Simulation summary

HSE06 on r2SCAN geometries predicts that He interstitial at the Si-core 30° basal Shockley partial dislocation in SiC (P6_3mc) (4H polytype, Burgers vector 1/3⟨1-100⟩, line along ⟨11-20⟩, glide plane (0001), core structure: glide set, with its core atoms paired along the line, one defect per 12.3 Å of line) (remark: the same calculation in r2SCAN missed its lab check in Si) has an Eb to the dislocation (q = 0, Eb > 0 attractive) of 0.61 eV.

HSE06 on r2SCAN geometries predicts that Fe replacing Ge at a full screw dislocation in Ge (Fd-3m) (Burgers vector 1/2⟨110⟩, line along ⟨110⟩, core structure: glide set, reconstructed with a double period, one defect per 16.1 Å of line) (remark: the same calculation in r2SCAN missed its lab check in Si; an electronic state is unsure) has an Eb to the dislocation (q = -1, Eb > 0 attractive) of 0.89 eV and an Eb to the dislocation (q = 0, Eb > 0 attractive) of 1.05 eV.

DFT (r2SCAN) predicts that beryllium interstitial at the 30° Shockley partial in Si (Fd-3m) (Burgers vector 1/6⟨112⟩, line along ⟨110⟩, glide plane (111), core structure: glide set, with its core atoms paired along the line, one defect per 15.4 Å of line) (remark: this method missed its lab check) has a defect–dislocation binding energy at EF = EV + 0.14 eV, positive for attraction of 0.65 eV and a defect–dislocation binding energy at EF = EV + 0.73 eV, positive for attraction of 1.06 eV.

DFT (r2SCAN) predicts that Na interstitial at the c-type screw TD in AlN (P6_3mc) (b = [0001], u = [0001], lowest-energy core of those found, linear defect density 1/(10.0 Å)) (remark: this method missed its lab check in Si; the core shifts or is rebuilt, so it depends on the defects' spacing) has a defect–dislocation binding energy at midgap EF, q = -1 at the core and q = +1 in the bulk, positive for attraction of 4.31 eV, an Eb to the dislocation (q = +1, Eb > 0 attractive) of 3.72 eV and an Eb to the dislocation (q = -1, Eb > 0 attractive) of 8.97 eV.

r2SCAN on PBEsol geometries predicts that Bi solute substituting for Ag at the edge dislocation with Burgers vector 1/2⟨110⟩ in Ag (Fm-3m) (b = 1/2⟨110⟩, ξ ∥ ⟨112⟩, (111) glide plane, defect repeated periodically every 9.9 Å along the line) (remark: this method missed its lab check) has a binding energy to the dislocation (positive = attractive) of 0.37 eV.

HSE06 on r2SCAN geometries predicts that Be_i at the As-terminated core of the 30° Shockley partial in BAs (F-43m) (Burgers vector 1/6⟨112⟩, line along ⟨110⟩, glide plane (111), core structure: glide set, with its core atoms paired along the line, one defect per 13.5 Å of line) (remark: the same calculation in r2SCAN missed its lab check in Si) has a defect–dislocation binding energy at EF = EV + 0.12 eV, positive for attraction of 0.60 eV and a defect–dislocation binding energy at EF = EV + 1.16 eV, positive for attraction of 2.93 eV.

HSE06 on r2SCAN geometries predicts that Ga-site Sn at a full basal ⟨a⟩ screw dislocation in GaN (P6_3mc) (Burgers vector 1/3⟨11-20⟩, line along ⟨11-20⟩, core structure: shuffle set, in the middle of a six-membered ring, one defect per 12.7 Å of line) (remark: the same calculation in r2SCAN missed its lab check in Si) has an Eb to the dislocation (q = +1, Eb > 0 attractive) of 0.53 eV.

DFT (PBEsol) gives Pt on Au's site at the 1/2⟨110⟩ 60° dislocation in Au (Fm-3m) (Burgers vector 1/2⟨110⟩, line along ⟨110⟩, glide plane (111), one defect per 8.7 Å of line) (remark: the same calculation in r2SCAN missed its lab check in other metals) a binding energy to the dislocation (positive = attractive) of 0.03 eV.

DFT (PBEsol) predicts that W-site Os impurity at the mixed dislocation (b = 1/2⟨111⟩, character angle 71°) in W (Im-3m) (b = 1/2⟨111⟩, ξ ∥ ⟨111⟩, (110) glide plane, defect repeated periodically every 8.2 Å along the line) (remark: the same calculation in r2SCAN missed its lab check) has a binding energy to the dislocation (positive = attractive) of 0.98 eV.